Calculations on As at the Se position (AsSe) (site 2 of 2) in ordered Mg$_{0.5}$Zn$_{0.5}$Se (Pmc2$_1$) (site fraction 1/16) with HSE (remark: doubtful: it includes the strain energy of another functional's geometry) yield a substitutional energy of 2.68 eV.
With HSE, we obtain for Ge at the P position (GeP) (site 2 of 2) in Al$_6$GaP$_4$As$_3$ (Imm2) (site fraction 1/8) (remark: doubtful: it includes the strain energy of another functional's geometry) a substitutional energy of 2.68 eV.